Simulation summary

Crystal; Space group; Case; Method; Remark; Result; measured
MgZn3O4; P3m1; neutral O vacancy (site 1 of 4), 32-atom cell, from the pure elements; GGA-PBEsol; -; energy of formation 4.4 eV; -
C1 Hf1 W1; -; film, in (112̄0) orientation,, about 8 Å thick; vdW-DF-cx; -; DOS near E_F (about ±0.2 eV) 0.698 states/eV per atom; -
BaSrRuO4; I4mm; (100) surface, 5.8 Å film; PW91; -; DOS near E_F (about ±0.2 eV) 1.016 states/eV per atom; -
Bi1 Sb3 Te6; -; substitutional P impurity at the Te site (site 5 of 6) in a sheet, 1 in 12; GGA-PBEsol; -; "a-axis lattice constant 4.200 angstrom; unit cell dimension b 7.286 angstrom; thickness t measured between outermost atomic centres 7.513 angstrom; average distance from the dopant site to its 3 nearest neighbors 2.676 angstrom; per-atom area change ΔA/A_0 -2.730 %"; -
MoNi; P4/mmm; (101) surface, 6.4 Å film; GGA-PBE; -; DOS near E_F (about ±0.2 eV) 1.042 states/eV per atom; -
rhombohedral silver bismuth diselenide; R3̄m; neutral vacancy on the Bi sublattice, 28-atom cell, from the pure elements; GGA-PBEsol; -; energy of formation 1.5 eV; -
hafnium titanate(001) surface; C2/m; 12.9 Å film; r²SCAN; -; "mean distance to the closest neighbouring atom 1.898 angstrom; distance between the top and bottom atomic planes of the slab 11.27 angstrom; minimum distance between any two atoms 1.791 angstrom"; -
Al3 As2 P1; Cc; neutral vacancy on the P sublattice, 36-atom cell, from the pure elements; GGA-PBE; doubtful: it includes the strain energy of another functional's geometry; energy of formation 4.0 eV; -
Co1 Mn1 Ni1 Pd1; Pmm2; -; WC; -; calculated electronic band gap 0.0 eV; -
Ga1 Mg14 Mo1; Amm2; neutral vacancy on the Mg sublattice (site 4 of 7), 32-atom cell, from the pure elements; GGA-PBEsol; -; energy of formation 0.8 eV; -
A15 triniobium aluminide; -; substitutional Fe impurity at the Al site, 1 in 8; GGA-PBEsol; -; substitutional energy 0.4 eV; -
Ga2 P1 Sb1; Pm; -; r²SCAN; -; atomic volume 24 Å³/atom; -
Co2 Pt1 Si6(101̄0) surface; P3̄m1; 9.9 Å film; GGA-PBEsol; doubtful; DOS near E_F (about ±0.2 eV) 0.421 states/eV per atom; -
Cs2ReCl6; Fm-3m; W substituting for Re, 1 in 4; GGA-PBEsol; -; substitutional energy -0.7 eV; -
In2AlBO6; R32; -; GGA-PBE; -; atomic volume 12 Å³/atom; -
Mg3Al2O6; R3m; neutral Al vacancy (6-fold site), 44-atom cell; HSE; -; "calculated maximum bandgap in the neighbourhood of the Fermi energy 3.287 eV; calculated energy gap between occupied and unoccupied states 0.000 eV; total spin moment m_s of the cell 3 μB; largest local spin magnetic moment μ_spin 0.457 μB"; -
Ba1 Br1 Cl1(100) surface; P4/nmm; 12.3 Å film; SCAN; doubtful: it includes the strain energy of another functional's geometry; surface energy σ 0.3 J/m²; -
hexagonal Li3Sb; P63/mmc; (0001) surface, 16.7 Å film; RPBE+D3; -; ionisation energy 3.0 eV; Li3Sb (α, Na3As type, P63/mmc): ionisation energy = 3.9 eV (photoemissive threshold)
Pt1 S1 Se5 Sn2; -; substitutional In impurity at the Sn site (next to 1 S and 5 Se) in a sheet, 25% In; r²SCAN; doubtful; work function φ 6.2 eV; -
rutile titanium(IV) oxide; P4₂/mnm; substitutional Nb impurity at the Ti site, 1 in 8; GGA-PBE; -; "a-axis lattice constant 4.677 angstrom; c-axis lattice parameter 2.981 angstrom; average distance from the dopant site to its 6 nearest neighbors 1.997 angstrom; volumetric strain based on volume per atom 1.753 %"; -
Ga3 Ir1(100) surface; P4₂/mnm; 9.7 Å film; GGA-PBEsol; -; DOS near E_F (about ±0.2 eV) 0.410 states/eV per atom; -
As1 Ga5 P3 Sb1; Cm; -; HSE03; -; "calculated maximum bandgap in the neighbourhood of the Fermi energy 0.417 eV; calculated energy gap between occupied and unoccupied states 0.417 eV"; -
B2 nickel monoaluminide; -; -; revPBE; doubtful: it includes the strain energy of another functional's geometry; heat of formation -0.7 eV/atom; formation enthalpy = -28.3 kcal/mol (CsCl type, 298 K)
Hf1 O8 Ti1 V2; Pm; -; PET-OMat-S (machine-learned potential); -; atomic volume 18 Å³/atom; -
Cu2 Pt2 S1 Te3; I4/mmm; -; r²SCAN; -; "ρ 9.865 g/cm3; mean distance to the closest neighbouring atom 2.617 angstrom; a-axis lattice constant 5.370 angstrom; c-axis lattice parameter 10.88 angstrom; avg. distance from Te to its 6 NNs 2.726 angstrom; avg. distance from S to its 6 NNs 2.622 angstrom"; -
cadmium dichloride; R3̄m; freestanding sheet, 5 layers; PBE+D3(BJ); -; electron affinity (EA) 4.4 eV; -
rock-salt scandium monoantimonide; Fm3̄m; -; GGA-PBEsol; -; "DOS near E_F (about ±0.2 eV) 0.183 states/eV per atom; Fermi velocity averaged over the Fermi surface 7.055 10⁵ m/s"; -
Co1 Si1 Ti1(001) surface; Pnma; 10.2 Å film; GGA-PBEsol; -; "mean distance to the closest neighbouring atom 2.340 angstrom; distance between the top and bottom atomic planes of the slab 8.900 angstrom; minimum distance between any two atoms 2.218 angstrom"; -
Hf3 S4 Se2; Cm; freestanding sheet, 2 layers; HSE06@PBE; -; calculated electronic band gap 1.6 eV; -
cadmium monoxide; Fm3̄m; -; GGA-PBE; -; "a-axis lattice constant 4.768 angstrom; ρ 7.870 g/cm3; mean distance to the closest neighbouring atom 2.384 angstrom; avg. distance from Cd to its 6 NNs 2.384 angstrom"; a = 4.689 Å (cubic, 300 K), density = 8.238 g/cm³ (monteponite, calculated from X-ray cell)
theta-aluminum(III) oxide(100) surface; -; 22.9 Å film; HSE06@PBE; -; calculated electronic band gap 6.1 eV; bulk Al2O3 (θ, C2/m): band gap = 7.4 eV
demicheleite-(I) (bismuth thioiodide); Pnma; -; GGA-PBEsol; doubtful; direction-averaged hole mass m_h (harmonic mean) 0.797 m0; -